Computed values

La2ScAlO6 (space group I4/m, tetragonal) by DFT-PBEsol (remark: without LO-TO splitting) -> highest Γ-point phonon frequency 737 cm-1
CdSnO3 (space group R32), +1.5% biaxial strain in the (0001) plane by DFT (r2SCAN) (remark: without LO-TO splitting) -> highest Γ-point phonon frequency 625 cm-1